Computed values

We ran r²SCAN+rVV10 on La₆Bi₅Te in C2/m and found that its V/N is 35.9 Å³ per atom.